NaCl-type CdS (001) surface, 5.4 Å thick film by vdW-DF2 → CBM depth below vacuum 5.01 eV; vs observed: CdS (wurtzite, P63mc): electron affinity = 4.73 eV
ScGaN<sub>2</sub> (space group P4/mmm, No. 123) by DFT (PBEsol) → mixing enthalpy with respect to Fm-3m ScN and Fm-3m GaN 93.63 meV atom⁻¹
monoclinic ZrO<sub>2</sub> (010) surface, 5.2 Å thick film by DFT (PBE) → valence band maximum below the vacuum level 3.84 eV
SnGePI (space group Pmn2<sub>1</sub>, No. 31), freestanding sheet, 1-layer-thick film by rev-vdW-DF2 → computed minimum vertical band gap 1.111 eV
In<sub>6</sub>Al (110) surface (space group C2/m, No. 12), 9.6 Å thick film by r2SCAN+D3(BJ)-ATM (remark: doubtful: it includes the strain energy of another functional's geometry) → surface energy γ 0.45 J m⁻²
NbVO<sub>5</sub> (010) surface (space group Cm, No. 8), 5.5 Å thick film by HSE03 → computed minimum vertical band gap 3.150 eV
NiAuSn2 (space group P-3m1), (11-20) surface, 10.4 Å film by rSCAN → electronic DOS in a window of about ±0.2 eV centered on the Fermi energy 0.578 states/eV per atom
CoAg (11-20) surface (space group P-6m2, No. 187), 7.9 Å thick film by EAM (force field) → surface energy γ 1.25 J m⁻²
dhcp Ag (0001) surface, 7.0 Å thick film by PBE+D4 (remark: doubtful: the k-mesh, or the interpolation on it, may be too coarse) → electron work function 4.62 eV; vs observed: Ag (Fm-3m): work function = 4.7 eV (clean surface)
Fe3CoB2 (space group Fmm2) by DFT (PBE) → ΔH<sub>f</sub> -0.30 eV atom⁻¹
Ni<sub>3</sub>Pb<sub>2</sub>S<sub>2</sub> (space group R-3m, No. 166), As<sub>Pb</sub> center (8-fold site), on 1 of 8 sublattice sites by PET-MAD-S 1.6 (machine-learned potential) → ΔE<sub>sub</sub> 0.67 eV
SrPd<sub>2</sub>As<sub>2</sub> (100) surface (space group P4/nmm, No. 129), 9.0 Å thick film by WC (remark: doubtful: it includes the strain energy of another functional's geometry) → surface energy γ 0.96 J m⁻²
Ge<sub>3</sub>Si (100) surface (space group C2/m, No. 12), H-terminated 13.0 Å slab by DFT (r2SCAN) → CBM depth below vacuum 3.59 eV
Ga<sub>6</sub>N<sub>5</sub>As (space group P3m1, No. 156), Sn<sub>Ga</sub> center (site 2 of 6), doped with 5.56% tin by DFT (PBEsol) → electronic DOS in a window of about ±0.4 eV centered on the Fermi energy 0.106 states/eV per atom
PdTeSe (space group P3m1, No. 156) by DFT (PBEsol) (remark: doubtful: it includes the strain energy of another functional's geometry) → ΔH<sub>f</sub> -0.34 eV atom⁻¹
body-centered cubic Sr by PBE+D3 (remark: doubtful) → free-carrier plasma energy averaged over all directions 2.525 eV
ZrTi2 (space group P6/mmm), (10-10) surface, 8.1 Å film by PET-OMat-S (machine-learned potential) → surface energy γ 1.96 J m⁻²
L12 Fe<sub>3</sub>Ni (111) surface, 8.0 Å thick film by DFT-LDA → magnetic moment 1.80 μB/atom
Ga<sub>4</sub>AlPAs<sub>4</sub> (space group Cm, No. 8), neutral V<sub>Ga</sub> center (site 1 of 4), 30-atom host supercell, chemical potentials taken from the elemental phases by PET-OMat-S (machine-learned potential) → formation energy E<sub>f</sub> 3.22 eV
HfZrTi<sub>2</sub>Ge<sub>4</sub>Si<sub>4</sub> (space group C2, No. 5) by LAK (remark: doubtful: it includes the strain energy of another functional's geometry) → ΔH<sub>f</sub> -0.30 eV atom⁻¹
TiMoSi<sub>2</sub> (010) surface (space group P2<sub>1</sub>/m, No. 11), 4.0 Å thick film by DFT (PBE) → electronic DOS in a window of about ±0.2 eV centered on the Fermi energy 0.724 states/eV per atom
TiCo2Hg (space group Fm-3m), (110) surface, 4.3 Å film by DFT (r2SCAN) → computed energy band gap 0.00 eV
cubic Laves phase YRh<sub>2</sub> by DFT-LDA → electronic DOS in a window of about ±0.4 eV centered on the Fermi energy 0.696 states/eV per atom
KO<sub>3</sub>Cl phase II, Sr<sub>K</sub> center, on 1 of 7 sublattice sites by PET-OMat-S (machine-learned potential) (remark: doubtful: it relaxed to a cell whose proportions differ from the given one's by over 8%) → ΔE<sub>sub</sub> -2.06 eV